Computed values

[binary-encounter-Bethe (BEB) theory on Hartree-Fock orbitals with an ωB97M-V threshold] gaseous SnCp, name: (cyclopentadienyl)tin (remark: this method missed its lab check): peak total electron-impact ionisation cross-section = 16.1 Å²